Simulation summary

[PBE] NaBaZrBiO6 [P4/nmm, No. 129], ε_[110] = -1%, uniaxial: E_strain = 1.270 meV atom⁻¹, applied uniaxial stress (σ > 0 for tension) = -2.546 GPa
[Stillinger-Weber (force field)] WS2, 2D sheet, isotropic in-plane strain of +4.8%: E_strain = 55.86 meV atom⁻¹, average in-plane stress (tensile positive) = 5.947 N/m